First-principles data

Crystal & Space group & Case & Method & Remark & Result \\
\hline
NaCuF3 & Pnma & (001) surface, 8.1 Å film & SevenNet-0+D3(BJ) (machine-learned potential) & doubtful: the cells may differ in a second way, such as a distortion that only some of them made, so their differences needn't come from the stated change & surface energy 0.49 J/m² \\
(110)-oriented RhGaSb surface & F-43m & film 4.3 angstroms in thickness & r2SCAN & - & work function 4.40 eV \\